DFT results

Within the Bethe-Salpeter equation (on r²SCAN's bands, from G0W0's gap), Bi2Se3O10 (space group C2/c) is found to have a calculated energy of the lowest optically active exciton (with Eg from G0W0) of 5.17 eV.
Within the Bethe-Salpeter equation (on r²SCAN's bands, from G0W0's gap), apatite-type Sr5As3O12F (gap: G0W0) is found to have a calculated energy of the lowest optically active exciton (with Eg from G0W0) of 6.56 eV.
ZnScGaO4 (space group P4122) (gap: G0W0) was studied in the Bethe-Salpeter equation (on r²SCAN's bands, from G0W0's gap), where its calculated energy of the lowest optically active exciton (with Eg from G0W0) equals 5.40 eV.
Within the Bethe-Salpeter equation (on r²SCAN's bands, from G0W0's gap), the barium lutetium oxide Ba3Lu4O9 (space group R3) is found to have a calculated energy of the lowest optically active exciton (with Eg from G0W0) of 5.13 eV.
Within the Bethe-Salpeter equation (on r²SCAN's bands, from G0W0's gap), HfZr3O8 (space group P1) is found to have a calculated energy of the lowest optically active exciton (with Eg from G0W0) of 5.49 eV.
Within the Bethe-Salpeter equation (on r²SCAN's bands, from G0W0's gap), RbPO3 (space group Pnma) is found to have a calculated energy of the lowest optically active exciton (with Eg from G0W0) of 7.37 eV.
C3H8ON2F (space group P1) was studied in the Bethe-Salpeter equation (on r²SCAN's bands, from G0W0's gap), where its calculated energy of the lowest optically active exciton (with Eg from G0W0) equals 7.29 eV.